First-principles data

According to r2SCAN meta-GGA, cubic Na2LiSb in F-43m has a formation energy of -0.61 eV per atom.
According to DFT (PBEsol), trigonal ordered Hf0.75Ti0.25P in P3m1 has a formation energy of -1.35 eV per atom.
According to MACE-MPA-0 (machine-learned potential), trigonal WTi5N3 in P3m1 has a formation energy of -1.12 eV per atom.
According to SCAN, tetragonal Pb3SnSeTe3 in P4/mmm (remark: doubtful: it includes the strain energy of another functional's geometry) has a formation energy of -0.37 eV per atom.